First-principles data

Compound, Space group, Case, Method, Result
WSnS4, "C2/m, No. 12", "nanosheet, 2 ML", r²SCAN+D3(BJ), mean nearest-neighbor separation 2.443 Å; thickness between the outermost atoms 9.064 Å; average interlayer distance d 5.982 Å
MnFeAl, "P4/nmm, No. 129", "(100) facet, d_slab = 7.0 Å", DFT-PBEsol, mean nearest-neighbor separation 2.385 Å; distance between the top and bottom atomic planes of the slab 5.708 Å; min. internuclear distance 2.319 Å
LaCo2Ga5, "Immm, No. 71", "(100) facet, d_slab = 7.9 Å", DFT-r2SCAN, mean nearest-neighbor separation 2.430 Å; distance between the top and bottom atomic planes of the slab 6.374 Å; min. internuclear distance 2.266 Å
Mg4In2N, "I41/amd, No. 141", "(110) facet, d_slab = 6.2 Å", DFT-r2SCAN, mean nearest-neighbor separation 2.279 Å; distance between the top and bottom atomic planes of the slab 5.330 Å; min. internuclear distance 1.963 Å